crystal & system & functional & remark & result \\
\hline
a-SiO2 (F coverage: 4.1 nm⁻²) & reaction F* + Hf(NEtMe)4 → NEtMe* + HfF(NEtMe)3 (Hf(NEtMe)4 = tetrakis(ethylmethylamido)hafnium), 1.45 nm² supercell & r2SCAN+rVV10 & one patch of a glass that a learned potential made; the slab has a lower form & d_TS(Hf–F) of the bond formed in the reaction 2.08 Å; d_TS(N–Si) of the bond formed in the reaction 1.79 Å; d_TS(F–Si) of the bond cleaved in the reaction 2.15 Å; d_TS(Hf–N) of the bond cleaved in the reaction 2.52 Å; lower limit on the imaginary-mode wavenumber at the TS 49 cm^-1; zero-point energy of the transition state less that of the separated reactants 0.13 eV \\
amorphous HfO2 with 6.7 OH/nm² & reaction O-H* + ZnEt2 → O-ZnEt* + C2H6 (ZnEt2 = diethylzinc) at a full inhibitor layer of (dimethylamino)trimethylsilane (bound by SiMe3(NMe2) + H* → SiC3H9* + C2H7N; 2.5 per nm²), 1.19 nm² supercell & optB88-vdW//r2SCAN+rVV10 & not checked against measurements; one patch of a glass that a learned potential made & transition-state energy relative to the separated reactants -0.03 eV; transition-state energy relative to the adsorbed state 0.68 eV; ΔE_TS = E_TS(with inhibitor) − E_TS(without inhibitor), best site on each surface 0.28 eV; energy of the adsorbed products relative to the separated reactants -1.90 eV; E(separated products) − E(separated reactants) -1.60 eV \\
pristine (100) surface of TiN & reaction Mo(CO)6 → Mo(CO)5* + CO* at a full inhibitor layer of benzenethiol (bound by PhSH → C6H5S* + ½ H2; 2.8 per nm²), 1.78 nm² supercell & optB88-vdW//r2SCAN+rVV10 & not checked against measurements; from a constrained structure, not a true saddle; the inhibitors move aside, over an unknown barrier & transition-state energy relative to the separated reactants 0.75 eV; ΔE_TS = E_TS(with inhibitor) − E_TS(without inhibitor), best site on each surface 1.57 eV \\
bare tungsten(110) & reaction HfCl4 → HfCl3* + Cl* at a full inhibitor layer of (3-aminopropyl)triethoxysilane (bound by APTES → SiC7H18NO2* + C2H5O*; 1.3 per nm²), 1.48 nm² slab cell, gas phase at 10 Pa & transition-state theory on optB88-vdW//r2SCAN+rVV10 & not checked against measurements; from a constrained structure, not a true saddle; the inhibitors move aside, over an unknown barrier; the reference layer relaxed to a lower form; the top may be a constrained point on the way into the layer; with estimated vibrations & Arrhenius parameter E_a for the rate constant from the adsorbed state at 250 °C 0.71 eV; log10 of the surface reaction rate constant relative to the adsorbed state, k in s⁻¹, T = 250 °C 4.8; log10(k_−1/s⁻¹) for the reverse step at 250 °C 0.4; log10(forward TOF / s⁻¹) at 250 °C, without the back reaction -2.5 \\
bare ruthenium(10-10) & reaction MoOCl4 → MoOCl3* + Cl*, 0.92 nm² supercell & r2SCAN+rVV10 & not checked against measurements; other bonds change too; r2SCAN+rVV10's magnetism here may be an artefact & energy change from isolated reactants to adsorbed products, surface annealed -7.27 eV \\
model Ru native oxide: disordered RuO2 overlayer on Ru(0001), 3.8 OH per nm² & reaction hexyne → C6H10* (in which its C bonds to the surface's O; hexyne = 3-hexyne), 1.57 nm² supercell & r2SCAN+rVV10 & this method missed its lab check on barriers; one patch of a glass that a learned potential made & transition-state energy relative to the adsorbed state 1.18 eV; transition-state energy relative to the separated reactants -0.22 eV \\
bare copper(111) & reaction [C4H9S]* + AlH3(NMe3) → H* + [C4H9S]AlH2(NMe3) (AlH3(NMe3) = trihydrido(trimethylamine)aluminium) at a full inhibitor layer of butanethiol (bound by BuSH → C4H9S* + ½ H2; 6.1 per nm²), less one molecule per cell,, 1.48 nm² slab cell, gas phase at 10 Pa & transition-state theory on r2SCAN+rVV10 & not checked against measurements; from a constrained structure, not a true saddle; the top may be a constrained point on the way into the layer; with estimated vibrations & Arrhenius parameter E_a for the rate constant from the adsorbed state at 250 °C 0.32 eV; log₁₀ of the Arrhenius prefactor for the surface reaction starting from the adsorbed state, in s⁻¹, at 250 °C 12.1; log10 of the surface reaction rate constant relative to the adsorbed state, k in s⁻¹, T = 250 °C 9.0; log10(k_−1/s⁻¹) for the reverse step at 250 °C 1.1; log10 of the reaction probability per surface collision at 250 °C -4.7 \\
Mo(110) with a (2×1) overlayer of 0.5 ML O in threefold hollow sites & reaction MoO2Cl2 → MoO2Cl* + Cl* at a full inhibitor layer of (dimethylamino)trimethylsilane (bound by SiMe3(NMe2) → SiC3H9* + C2H6N*; 1.1 per nm²), less one molecule per cell,, 1.82 nm² supercell & optB88-vdW//r2SCAN+rVV10 & not checked against measurements; an unconfirmed saddle & transition-state energy relative to the separated reactants -1.92 eV; transition-state energy relative to the adsorbed state 0.43 eV; ΔE_TS = E_TS(with inhibitor) − E_TS(without inhibitor), best site on each surface -0.19 eV \\